Simulation summary

crystal, space group, system, method, remark, result
trigonal CGe₂Si₅, P3m1, -, r2SCAN, -, density of states within about 0.4 eV of the Fermi level 0.062 states/eV per atom
trigonal Co₂FeHf₃, P3̄m1, "neutral Co vacancy (V_Co) (site 3 of 3), 36-atom simulation cell, with respect to the elemental phases", r2SCAN, -, formation energy 2.01 eV
tetragonal Ir₂PuSi₂, P4/nmm, "Ga substitutional on Si (Ga_Si) (4-fold site), doped with 25% gallium", LDA, not the ground state, density of states within about 0.4 eV of the Fermi level 1.724 states/eV per atom; spin polarisation near the Fermi level 69.31 %; net spin moment of the cell 9.765 μB; largest spin moment on one atom 4.847 μB
rock-salt CrN, -, "Pd substitutional on Cr (Pd_Cr), 1 out of 16", r2SCAN, not the ground state, density of states within about 0.4 eV of the Fermi level 0.379 states/eV per atom; spin polarisation near the Fermi level 65.57 %; largest spin moment on one atom 2.918 μB
NbRhCoGa, I-4m2, -, N12, -, density of states within about 0.4 eV of the Fermi level 0.631 states/eV per atom
Y5Ni2Te, Fmmm, -, PBEsol+DMFT, -, largest lasting moment of a d shell in the paramagnet 0.031 μB; largest instantaneous moment of a d shell 1.030 μB
BaInSr, -, "(110)-oriented slab, with a thickness of about 14 Å", r2SCAN, -, theoretical band gap 0.00 eV
monoclinic Al₄IrRh(010), C2/m, film thickness 3.6 Å, PBEsol, -, work function 3.89 eV
V2Pd5, C2/c, "(001) surface, 10.5 Å film", PBEsol, -, theoretical band gap 0.00 eV
hexagonal GeNaP(112̄0), P6₃mc, film thickness 9.0 Å, HSE06, -, theoretical smallest direct gap 0.879 eV
Pb4CdS5, Immm, "(010) surface, 11.7 Å film", PBEsol, -, surface energy 0.21 J/m2
orthorhombic FePZr, Pnma, -, mBEEF, -, density of states within about 0.4 eV of the Fermi level 0.635 states/eV per atom
Cu10Sn5Te14I, P1, -, HSE06, "doubtful: the average over energy may be far from the value at the Fermi level itself, and can even change the other way", density of states within about 0.4 eV of the Fermi level 0.151 states/eV per atom
Ru3Ge, P63/mmc, -, PET-OMAD-S (machine-learned potential), -, shear modulus (Hill average) 81.88 GPa; Young's modulus (Hill average) 223.5 GPa; elastic constant C11 378.7 GPa; elastic constant C12 219.9 GPa; elastic constant C13 214.7 GPa; elastic constant C33 426.3 GPa
rhombohedral Cu₂InO₄Sc, R3̄m, "neutral Cu on the In site (Cu_In), 32-atom simulation cell, with respect to the elemental phases", PBEsol, -, formation energy 2.92 eV
tetragonal BaGaMg, P4/nmm, "Si substitutional on Ga (Si_Ga), 1 out of 8", LDA, doubtful: it includes the strain energy of another functional's geometry, substitution energy -0.27 eV
orthorhombic Al₂Ca₂O₅, Ima2, "Co substitutional on Ca (Co_Ca), 1 out of 8", r2SCAN, -, net spin moment of the cell 3 μB; largest spin moment on one atom 2.633 μB
Cd5Zn2Se7, R3m, -, HSE06, -, theoretical widest gap near the Fermi level 1.540 eV; theoretical gap between filled and empty levels 1.540 eV
Y4Ge7, P21, "neutral Ge vacancy (site 3 of 4), 44-atom cell, Y-rich", PBEsol, doubtful: a reported test of magnetic order or of stability may not show what is said of it, formation energy -0.96 eV
Y3O, P6322, "neutral Y vacancy, 24-atom cell, Y-rich", MACE-MPA-0 (machine-learned potential), -, formation energy 1.66 eV
Co₂MoTi₃, -, "(101)-oriented slab, ~9 Å thick ({310} of the parent cubic lattice), outermost Co replaced by Ir", PBEsol, -, work function 4.30 eV
monoclinic Bi₂Br₂MgMnS₄(100), C2/m, film thickness 12.5 Å, HSE06, not the ground state, largest spin moment on one atom 4.528 μB
tetragonal Al₄Cu₃La₂Pt, P4̄m2, -, r2SCAN, -, lattice constant a 4.291 Å; lattice constant c 10.27 Å
tetragonal Mo₅Ta₂Ti, I4/mmm, "neutral Ta vacancy (V_Ta), 32-atom simulation cell, with respect to the elemental phases", PBEsol, -, formation energy 4.52 eV